{"formula": "interstitial H in amorphous In-Ga oxide (In:Ga = 1:2)", "case": "180-atom sample no. 7", "xc": "HSE06 + transition-state theory with r2SCAN prefactors", "remark": "a learned potential made the glass; the activation energy is too high, to judge by measurements", "log₁₀(D / cm² s⁻¹) in charge state +1 at 100 °C": -19.5, "log₁₀(D / cm² s⁻¹) in charge state +1 at 200 °C": -15.8, "log₁₀(D / cm² s⁻¹) in charge state +1 at 300 °C": -13.4}
{"formula": "Y-O bond scission in Y(OH)2(H2O)-OSi(OH)3 (Y silicate cluster model) by aqueous HF in the presence of H3O⁺", "case": "1 M pre-complexed etchant, +3 explicit H2O, new metal-ligand bond forms first", "xc": "B3LYP-D4/C-PCM", "remark": "this method missed its lab check; the metal has fewer neighbors than in many solids, so may react far more easily than its film; the metal may hold too few waters; ωB97M-V's barriers on metals are below measured ones; forms with a further bridge, which can be much lower, were left out", "Gibbs free energy increase at 25 °C between the two points that define the ωB97M-V barrier [kJ/mol]": 43.1}
{"formula": "α-quartz SiO2", "sg": "P3221", "case": "P on Si's site next to P on Si's site, net spin 0 μB at charge +2 and 1 μB at charge +1", "xc": "DD-r2SCAN", "remark": "one charge is never the lowest (negative U); the pair isn't bound at some charges; one vibration describes it poorly; from an extrapolated curve; such values missed their lab check", "dimensionless Huang–Rhys coupling constant S for the defect relaxing in charge state +1 from its charge +2 geometry": 110}
{"formula": "gas-phase reaction W(OH)3Br2 + H2O → W(OH)4Br + HBr", "xc": "ωB97M-V//ωB97X-D3(BJ)", "remark": "this method missed its lab check on activation energies; strong spin-orbit coupling is left out", "H(TS) − H(separated reactants) at 298 K, doublet path, step 1 of 2 [kJ/mol]": -14.6}
{"formula": "ScAl", "sg": "Pm-3m", "case": "Y in solid solution, chemical potentials bounded by the elemental phases or spontaneous vacancy formation, competing compounds not considered", "xc": "optB86b-vdW on r2SCAN geometries", "remark": "the same calculation in r2SCAN missed its lab check; this route is in doubt", "equilibrium activation energy for diffusion by the Sc vacancy mechanism, relative to its most stable site (Sc-rich limit) [eV]": 2.63, "activation energy for Al-vacancy-mediated diffusion at equilibrium under Sc-rich conditions, referenced to the most stable site [eV]": 3.29, "activation energy for Sc-vacancy-mediated diffusion at equilibrium under Al-rich conditions, referenced to the most stable site [eV]": 1.68, "equilibrium activation energy for diffusion by the Al vacancy mechanism, relative to its most stable site (Al-rich limit) [eV]": 6.15}
{"formula": "the reaction SiH2I2* → SiHI2* + H* on Ni/Si-terminated NiSi(111) precovered with 0.6 iPr-dad per nm²", "case": "1.54 nm² cell, iPr-dad: 1,4-diisopropyl-1,4-diazabutadiene", "xc": "harmonic transition-state theory on rev-vdW-DF2", "remark": "this method missed its lab check on clean surfaces' barriers; an adsorbed state may be short-lived; a lower path, on which other bonds change too, may exist; further bonds break past the saddle", "base-10 logarithm of the forward reaction rate constant in s⁻¹ at 200 °C": 1.3, "base-10 logarithm of the forward reaction rate constant in s⁻¹ at 300 °C": 3.4, "base-10 logarithm of the forward reaction rate constant in s⁻¹ at 400 °C": 4.8}
{"formula": "diamond-cubic Ge", "sg": "Fd-3m", "case": "interstitial Mn, at the measured lattice, charge +1, spin 2, about C3v symmetry, nucleus: Ge with 4 Ge at 2.45 to 2.53 Å and 1 Mn at 2.46 Å, 2.46 Å from the atom with the most spin", "xc": "r2SCAN on HSE06 geometries", "remark": "the isotropic part lacks core polarization", "isotropic component of the germanium-73 hyperfine tensor [MHz]": 7.85, "anisotropic ⁷³Ge hyperfine coupling constant b (A∥ = a + 2b) [MHz]": 1.01}
{"formula": "amorphous In-Zn oxide (In:Zn = 1:3)", "case": "O atom (bonded to 1 In and 3 Zn; 3.15 Å from the defect) at an O vacancy holding one H (charge +1; as H on metal; the missing O was bonded to 4 Zn; nearest metals Zn at 1.9 Å, Zn at 2.0 Å, Zn at 2.0 Å, Zn at 3.0 Å and Zn at 3.5 Å)", "xc": "HSE06 on r2SCAN geometries", "remark": "such values missed their lab check; a learned potential made the glass", "electric quadrupole coupling constant C_Q of the O-17 nucleus [MHz]": 2.18}
{"formula": "amorphous Ga-Zn-O with Ga:Zn = 5:1", "case": "Ga atom (bonded to 4 O; 2.31 Å from the defect) at interstitial H (charge +1; as a hydroxyl; nearest metals Ga at 2.3 Å, Ga at 2.5 Å, Zn at 2.6 Å, Ga at 2.6 Å and Zn at 3.1 Å)", "xc": "HSE06 on r2SCAN geometries", "remark": "such values missed their lab check; a learned potential made the glass", "⁷¹Ga QCC (C_Q) [MHz]": -25.6}
{"formula": "Si0.5Ge0.5(100)-(2×1) with one H on each dimer atom, then O added at 6.5 per nm²", "case": "recoil ejection of SiO from the surface, kick along the outward normal to the group SiO as a whole with ligands that it shared with its neighbours, which has 2 Si-Si, 1 Si-Ge and 1 O-Si bonds to the surface and whose Si lies 3.56 Å below the highest atom, 1.22 nm² cell at 0 K", "xc": "RPBE on r2SCAN geometries", "remark": "not checked against measurements", "energy required to fully detach neutral SiO without re-optimisation of either fragment [eV]": 6.42}
{"formula": "monoclinic HfO2", "sg": "P21/c", "case": "Ba on Hf's site next to a vacancy of O, in its lowest form at each charge", "xc": "HSE06 hybrid DFT", "remark": "not checked against measurements", "P_min (q = 0), lowest principal value of the elastic dipole tensor P_ij (P > 0 for expansion) [eV]": 9.0, "intermediate principal elastic dipole component, charge 0 (sign convention: positive = expansive) [eV]": 12.3, "highest principal component of the elastic dipole tensor, P_max (charge state 0, positive for expansion of the host) [eV]": 22.0}
{"formula": "lone Ni adatom at a step of Cu(100) whose edge runs along a close-packed row", "xc": "transition-state theory on r2SCAN+rVV10", "remark": "this method missed its lab check on barriers; the prefactor is assumed, and may be tenfold off", "Γ_ex per path for step descent at 25 °C [s⁻¹]": 2200, "Γ_ex per path for step descent at 100 °C [s⁻¹]": 160000, "Γ_ex per path for step descent at 250 °C [s⁻¹]": 2.2e+07, "Γ_ex per path for step descent at 400 °C [s⁻¹]": 3.3e+08}